DFT results

## TiSnSe4 in Pmn21, sheet, 2 layers
rev-vdW-DF2 results
workfunction: 6.00 eV

## GaAl₅ in C2/m, #12, (1 0 0) surface plane, 6.0 Å thick film
PBE+rVV10L results
workfunction: 4.48 eV

## Zr₃TaSe₈ in P2/m, #10, sheet, layer count 2
optB86b-vdW results
workfunction: 5.23 eV

## CdGeSe₃ in R3m, #160, sheet, layer count 2
optB86b-vdW results
remark: doubtful
workfunction: 6.43 eV

## TiAl₂N₃ in Pmmn, #59, (0 1 0) surface plane, 4.1 Å thick film
GGA-PBEsol results
workfunction: 2.89 eV

## NiCu₃ in R-3m, #166, (11-20) surface plane, 4.9 Å thick film
r²SCAN results
workfunction: 4.40 eV

## FeTeS in Pmn2₁, #31, (1 0 0) surface plane, 3.6 Å thick film
GGA-PBEsol results
remark: doubtful
workfunction: 4.77 eV

## δ1-MoN, (11-20) surface plane, 4.3 Å thick film
LDA results
workfunction: 4.41 eV
expt.: MoN (phase not stated): work function = 5.33 eV (capacitor top electrode material)

## AgAl in P-6m2, #187, (11-20) surface plane, 10.2 Å thick film
WC results
workfunction: 4.10 eV

## HfTi₄N₅ in Immm, #71, (0 0 1) surface plane, 22.7 Å thick film
GGA-PBEsol results
workfunction: 3.09 eV

## rock-salt ZrN in Fm-3m, (001) surface, 6.8 Å film
GGA-PBEsol results
workfunction: 2.37 eV
expt.: ZrN (Fm-3m): work function = 3.9 eV

## TiTa2 in P-3m1, (0001) surface, 11.3 Å film
GGA-PBEsol results
workfunction: 3.85 eV

## WNi in P4/mmm, #123, (1 1 0) surface plane, 5.6 Å thick film
GGA-PBE results
workfunction: 4.37 eV

## SrIn2Al2 in Imm2, (100) surface, 4.7 Å film
r2SCAN+rVV10 results
workfunction: 3.97 eV

## C49-TiSi₂, (0 0 1) surface plane, 3.5 Å thick film
revPBE results
workfunction: 4.01 eV
expt.: TiSi2 (Fddd): work function = 4 eV

## Ni2GeSi in Pmm2, (110) surface, 9.1 Å film
GGA-PBE results
workfunction: 4.66 eV

## PtNi₆ in C2/m, #12, (1 0 0) surface plane, 15.0 Å thick film
GGA-PBEsol results
workfunction: 4.80 eV

## CaSi, (100) film, roughly 11 Å in thickness, outermost Ca sites occupied by Ba
r²SCAN results
workfunction: 2.89 eV

## HfTiCu₂Ge₂ in I4mm, #107, (1 0 0) surface plane, 7.4 Å thick film
GGA-PBEsol results
workfunction: 4.43 eV

## fluorite-type NiSi₂, (1 1 0) surface plane, 9.6 Å thick film
GGA-PBE results
workfunction: 4.76 eV
expt.: NiSi2 (Fm-3m): work function = 5.03 eV

## orthorhombic Ag₃Sn, (1 0 0) surface plane, 7.2 Å thick film
GGA-PBE results
workfunction: 4.43 eV

## HfTiSi₂ in P2₁/m, #11, (0 1 0) surface plane, 5.6 Å thick film
GGA-PBEsol results
workfunction: 4.02 eV

## WMoTe₄ in Pmn2₁, #31, sheet, layer count 2
PBE+D3(BJ) results
workfunction: 4.44 eV

## ZrPtSi₂ in Pmn2₁, #31, (1 0 0) surface plane, 8.1 Å thick film
GGA-PBE results
workfunction: 4.28 eV